First-principles data

r2SCAN+rVV10 predicts that a film of In(001) (I4/mmm) on CsICl2(12-32) (R-3m) has a minimum interfacial distance of 2.56 Å and an interfacial dipole energy of 0.136 eV.

r2SCAN+rVV10 with HSE06 band edges predicts that P63/mmc CuAlO2(10-10) on P42/mnm TiO2(100) has a valence band offset (film relative to the substrate) of 1.46 eV and a conduction band offset (film relative to the substrate) of 1.58 eV.

r2SCAN+rVV10 gives a film of Si(110) (Fd-3m) on Lu2WO6(001) (P2/c) a work of separation of 2.03 J/m², a minimum interfacial distance of 1.67 Å and an interfacial dipole energy of 1.44 eV.

r2SCAN+rVV10 with HSE06 band edges predicts that Ba2Nb5O9(001) (P4/mmm) on top of AlSb(110) (F-43m) (remark: this method failed a lab check: a barrier's change between two metals on one substrate) has an electron Schottky barrier of 0.584 eV and a hole Schottky barrier of 0.970 eV.

r2SCAN+rVV10 predicts that a film of SrSe(100) (Fm-3m) on Mg2Ge(110) (Fm-3m), fit 2 has a work of separation of 0.496 J/m², a minimum interfacial distance of 2.79 Å and an interfacial dipole energy of -0.964 eV.

r2SCAN+rVV10 with HSE06 band edges gives Cmcm YSi(001) on Fm-3m SrO(100) (remark: this method failed a lab check: a barrier's change between two metals on one substrate) an electron Schottky barrier of 1.06 eV and a hole Schottky barrier of 3.72 eV.

r2SCAN+rVV10 predicts that a film of NiSi(001) (Pnma) on CdCl2(0001) (R-3m) has a minimum interfacial distance of 2.27 Å and an interfacial dipole energy of 0.137 eV.

r2SCAN+rVV10 gives P63/mmc Co(10-11) on Pna21 ZnCl2(100) a minimum interfacial distance of 2.44 Å and an interfacial dipole energy of -0.583 eV.

r2SCAN+rVV10 with HSE06 band edges gives a BaF2(111) (Fm-3m)/Rb2PbCl6(111) (Fm-3m) heterostructure a valence band offset (film relative to the substrate) of -1.44 eV and a conduction band offset (film relative to the substrate) of 5.12 eV.

r2SCAN+rVV10 with HSE06 band edges gives a NaI(100) (Fm-3m)/Ba3P4(010) (Fdd2) heterostructure a valence band offset (film relative to the substrate) of -2.24 eV and a conduction band offset (film relative to the substrate) of 1.16 eV.

r2SCAN+rVV10 with HSE06 band edges gives a LaAlO3(110) (Pm-3m)/Ag2BaS2(0001) (P-3m1) heterostructure a valence band offset (film relative to the substrate) of -1.85 eV and a conduction band offset (film relative to the substrate) of 1.03 eV.

r2SCAN+rVV10 with HSE06 band edges predicts that a ZrSiTe contact to 1L WSe2 (remark: this method failed a lab check: a barrier's change between two contacts, against spectra) has an electron Schottky barrier of 1.42 eV and a hole Schottky barrier of 0.332 eV.